Computed values

Cu3I2Cl (Imm2) by DFT-HSE06 -> calculated minimum vertical gap between the valence and conduction bands 2.47 eV, calculated band gap with SOC 2.34 eV, calculated direct gap E_g,dir with spin-orbit coupling included 2.34 eV
ScZr3Sn2 (P-4m2) by DFT-r2SCAN -> Sn 5p PDOS per atom integrated over occupied states 3.2, occupied Sn 5p band center relative to the Fermi level -2.55 eV
Ca10(CO3)(PO4)6 (P1) by DFT-r2SCAN -> electron density-of-states effective mass 0.64 m₀, effective density of states at the conduction band edge at 300 K 1.3e+19 cm^-3, energy difference between the first and second conduction bands 0.37 eV, hole DOS effective mass 19 m₀, valence-band effective DOS at 300 K 2.1e+21 cm^-3, energy offset between the first and second valence bands 0.16 eV
NaRhBr4 (C2/m) by r2SCAN+rVV10 -> electron mass parallel to the b-axis 0.57 m₀, conduction-band effective mass at 2° from the a axis 2.2 m₀, electron effective mass m_e* at 2° from the (001) normal 34 m₀
Ca2RhSnGe (C2/m), 119Sn Mössbauer spectrum by DFT-r2SCAN -> Sn Mössbauer shift δ (w.r.t. CaSnO3 or SnO2) 1.89 mm/s, nuclear quadrupole splitting of Sn -1.36 mm/s, main component V_zz of the EFG tensor at Sn 14.6 ×10²¹ V/m², (V_xx − V_yy)/V_zz at the Sn site 0.89
V5Ge3B (P63/mcm) by DFT-r2SCAN -> atomic volume 12.7 Å3/atom
RbCrF6 (R-3) by r2SCAN+U -> calculated minimum vertical gap between the valence and conduction bands 0.85 eV
Sr2AcCoO5 (I4/mcm) by r2SCAN+U -> magnetic moment 0.00 μB per atom
Hf(H2PO4)(PO4)·2H2O (P2_1) by r2SCAN+rVV10 -> bulk modulus (K) 24.5 GPa
C14H14B2N2NiO8S4 (P-1) by r2SCAN+rVV10 -> closest C–S contact distance 1.71 Å, closest Ni–S contact distance 2.16 Å
V5Mo4Ru (P4/mmm) by DFT-r2SCAN -> interband imaginary permittivity ε″ at 3 eV 26, interband imaginary permittivity ε″ at 5 eV 15
Bi5O7(NO3) (P21/c) by DFT-r2SCAN -> mean Bader effective charge Q_B of Bi 1.92 e, mean Bader effective charge Q_B of N 0.88 e, mean Bader effective charge Q_B of O -1.05 e
UNpMnFe (F-43m) by DFT-r2SCAN -> unscreened intraband plasma energy 2.37 eV, position of the lowest plasmon resonance 15.13 eV, opaque-surface solar absorptance α_sol 37 %, luminous transmittance T_lum for a 10 nm thin film 10 %, ⟨ε_2^inter⟩ (800–2500 nm) 51
MnO(SO4) (Pnma) by r2SCAN+U -> energy above the hull (EAH) 118 meV per atom, density 3.65 g/cc
TaTeSe (P21/m) by r2SCAN+rVV10 -> real part of the dielectric function at 633 nm 1.9, Im(ε) at 633 nm 5.0
Ca2Ag3Al5 (P-4m2) by DFT-r2SCAN -> mean Bader effective charge Q_B of Ca 1.39 e, mean Bader effective charge Q_B of Ag -1.02 e, mean Bader effective charge Q_B of Al 0.05 e